DFT results

| Compound | Space group | Method | Result |
|---|---|---|---|
| Sn₅CGe₄ | I4̄, No. 82 | PBEsol | calculated band gap 0.00 eV |
| Sn3Si5C3Ge5 | Pm | BEEF-vdW | DOS within ~0.4 eV of EF 0.084 states/eV per atom |